DFT results

Calculations on a substitutional fluorine impurity at the oxygen site complexed with an oxygen monovacancy in monoclinic HfO2 (charge -2, spin 1/2, on the O site with 4 Hf at a mean 2.20 Å and the O site with 3 Hf at a mean 2.08 Å, about C1 symmetry, nucleus: Hf with 6 O at 2.13 to 2.32 Å, 3.17 Å from the atom with the most spin) with r2SCAN on HSE06 geometries (remark: hardly checked against measurements for such a metal; the orbital term is left out, and may be large; the isotropic part lacks core polarization) yield an isotropic ¹⁷⁷Hf hyperfine coupling a of 89.2 MHz and an axial ¹⁷⁷Hf hyperfine coupling b (A∥ = a + 2b) of 6.80 MHz.

With B2GP-PLYP-D3(BJ)//ωB97X-D3(BJ), we obtain for gaseous In(PH3)⁻ (triplet, anion of: (phosphine)indium) (remark: the singlet is spin-contaminated, so the true gap is probably about twice this) an electronic energy of the singlet relative to the triplet of 0.12 eV.

With ωB97M-V//ωB97X-D3(BJ), we obtain for gaseous WI5⁺ (singlet, cation of: tungsten pentaiodide) (remark: a ground state's spin is unsure; the ion may have a lower form) an electronic energy of the triplet relative to the singlet of 0.00 eV.

With DFT-r2SCAN, we obtain for oxygen in an interstitial position in Ni2Si (Pnma, No. 62) (ground-state configuration, O adjacent to 2 Si and 4 Ni, for H2O reacting to give dissolved O and free H2) (remark: not checked against measurements) a solution energy (without zero-point energy) of 2.56 eV and a solution energy (with zero-point energy) of 2.32 eV.